PBEsol ΔSCF on r²SCAN geometries gives the Au<sub>i</sub> defect in hexagonal GaN (charge +1, atom: Au with 2 N at 1.97 to 2.04 Å and 4 Ga at 2.26 to 2.73 Å, part of the defect) (remark: such values missed their lab check, which had only other elements; the frozen core may make Au's shifts too large) an Au 4f BE shift referenced to the gold-on-gallium defect with charge -2 of 3.63 eV.